Q: What does optB88-vdW//r²SCAN+rVV10 give for Mo(CO)6 adsorbed on α-cristobalite SiO2(101) surface with 4.9 Si-H groups per nm² (surface cell area 1.63 nm²) (remark: not checked against measurements)?
A: The molecular adsorption energy, E(surface + molecule) − E(surface) − E(molecule) is -0.52 eV.

Task: estimate the transition-state theory on optB88-vdW//r²SCAN+rVV10 result for the reaction Ru(tmm)(CO)3 → Ru(tmm)(CO)3* (between the inhibitors; Ru(tmm)(CO)3 = tricarbonyl(trimethylenemethane)ruthenium) at a full inhibitor layer of (tert-butyl)(dimethylamino)dimethylsilane (bound by SiMe2(tBu)(NMe2) → SiC8H20N* + ½ H2; 1.9 per nm²) on bare Ru(0001) slab (1.57 nm² supercell, gas pressure 10 Pa) (remark: not checked against measurements; from a constrained structure, not a true saddle; the inhibitors move aside, over an unknown barrier; the top may be a constrained point on the way into the layer; with estimated vibrations).
Answer: lg(k/s⁻¹) for the reaction starting from the adsorbed state, 250 °C -1.3

Task: estimate the r²SCAN+rVV10 result for the reaction GaMe3 → GaMe2* + Me* (GaMe3 = trimethylgallium) at a full inhibitor layer of aniline (bound by aniline → C6H6N* + ½ H2; 4.5 per nm²) on clean (100)-oriented TiN surface (surface cell area 1.78 nm²) (remark: not checked against measurements).
Answer: adsorbed-product state energy with respect to the isolated reactants 1.08 eV

Task: estimate the r²SCAN+rVV10 result for tetrakis(dimethylamido)hafnium adsorbed on a full inhibitor layer of imidazole (bound by imidazole + OH* → C3H3N2* + H2O; 3.3 per nm²), less one molecule per cell, on amorphous HfO2 with 6.7 OH per nm² (1.19 nm² cell) (remark: not checked against measurements; a better pose may have been missed; one patch of a glass that a learned potential made).
Answer: molecular adsorption energy, E(surface + molecule) − E(surface) − E(molecule) -1.27 eV